Simulation summary

DFT (r2SCAN) run on (110) twin boundary of MnP-structure NiSi doped with O on an interstitial site, most stable interstitial site that displaces no host atom, one solute atom per 0.68 nm² (remark: not checked against measurements) finished: segregation energy from its most stable form, which pushes one Ni off its site into an interstice, in bulk NiSi (negative if bound) = -0.68 eV